an optimally tuned hybrid predicts that danburite (B2CaO8Si2) has a theoretical band gap of 9.68 eV.

r2SCAN+rVV10 gives Tl3OBr (P63/mmc) a net magnetic moment of 0.00 μB per atom.

r2SCAN+rVV10 predicts that Br2Cl4HoSc (F222, no. 22) has a density of 3.56 g/cm³ and an energy above competing phases of 12 meV/atom.

RPBE predicts that the (111) surface of Cu3FeSe4 (P-43m) has an adsorption energy of H by RPBE of 0.09 eV, an adsorption energy of S by RPBE of 0.28 eV and an adsorption energy of H less that of S by RPBE of -0.19 eV.

Our DFT code (LDA) predicts that Cl on strained Si(111) (ε = −2%) (remark: counted from the hydrogen-terminated face) has an added surface stress of -0.108 N/m.

DFT-HSE06 gives CsSrI3 (cesium strontium iodide) (Cmcm, no. 63) a theoretical least direct gap of 4.90 eV.

DFT-r2SCAN gives AlH2O6P2Rb (P-3m1, no. 164) a volume of 13.9 Å³ per atom.

DFT-r2SCAN predicts that a (100)-oriented surface of DyLuS3 (Pnma, no. 62) (remark: 4f levels left out) has an ionization potential of 5.71 eV.

r2SCAN+rVV10 predicts that Cs3ITe (P21/m, no. 11) has a formation energy of -1.39 eV per atom.

DFT-r2SCAN gives BaSrAuSn (F-43m) a volume of 33.1 Å³ per atom.

r2SCAN+rVV10 gives a (010)-oriented surface of CsLa2Ni4Th2 (Immm, no. 71) (no spin) a surface energy of 0.07 J/m².

r2SCAN+rVV10 predicts that S2Ta5Te2 (C2/m, no. 12) has a net magnetic moment of 0.00 μB per atom.

DFT-r2SCAN gives Zr11Ni8 (Immm) a volume of 17.6 Å³ per atom.

DFT-r2SCAN predicts that BaBr2O3 (R3m, no. 160) has a formation energy of -0.92 eV per atom.

DFT-r2SCAN gives HfZrGe2 (Amm2) a volume of 18.4 Å³ per atom.

DFT-r2SCAN predicts that CrB-type calcium monosilicide has a net magnetic moment of 0.00 μB per atom.

r2SCAN+D4 predicts that NbO2Br (niobium dioxide bromide) (P4mm, no. 99) has a net magnetic moment of 0.00 μB per atom.

DFT-HSE06 predicts that ClGaTe (P3m1, no. 156) has a theoretical band gap of 2.72 eV.

r2SCAN+rVV10 predicts that a (101)-oriented surface of BaGeIn2Te6 (I422, no. 97) has a surface energy of 0.35 J/m².

DFT-HSE06 predicts that Rb3Pb2F11 (I4/mmm) has a theoretical least direct gap of 5.09 eV.

r2SCAN+rVV10 gives a (111)-oriented surface of Ba2BiPd (Fm-3m, no. 225) a surface energy of 0.31 J/m².

DFT-r2SCAN predicts that Pd3As (I-4) has a formation energy of -0.37 eV per atom.

RPBE predicts that a (210)-oriented surface of full-Heusler Co2GeMn has an energy of CH4's fragments side by side in RPBE of -0.14 eV.

VASP (PBEsol) predicts that ZnTe grown at 1000 °C with anion share 0.2, incorporating 10% CdTe and 10^19.3 lithium atoms per cm³ has a log10 of the holes per cm³ of 19.19, an acceptor level of 0.0452 eV, a log10 of the solubility per cm³ of 21.12 and a supersaturation of -0.386 eV.

VASP (PBEsol) gives InP containing 1×10¹³ Cd atoms/cm³ and strained by +0.5% (remark: the next with an even envelope) a splitting to the next level of 20.6 meV.

DFT-r2SCAN gives Re2Si2Ta (I4/mmm, no. 139) a formation energy of -0.46 eV per atom.

DFT-r2SCAN predicts that the (01-12) surface of Si4BC4P (P3m1) has a surface energy of 2.96 J/m².

DFT-PBEsol gives a 20 µm thick 3C-GaN layer doped at 4 × 10¹⁵ cm⁻³ an energy above the binaries of 6.5 meV per atom.

the study of a defect (r2SCAN+rVV10, against HSE06's band edges) gives a H interstitial defect in Br6Pb2Pd (P21/c, no. 14) a defect's formation energy in mid-gap, under the growth that favours it of 0.97 eV.

Our DFT code (PBEsol) predicts that HfO2: monoclinic HfO2 with 1 N and 1 H added, structure d02758 has an energy from the start of 0.23 eV.

DFT-PBE predicts that CsRu2Sc4Te (Cmcm, no. 63) has a net magnetic moment of 0.00 μB per atom.

DFT-PBEsol gives mixed Br/I-terminated 3C-SiC(111) (Si face, Br:I = 2:1, ε = +3%) (remark: counted from the hydrogen-terminated face) an added surface stress of -7.54 N/m.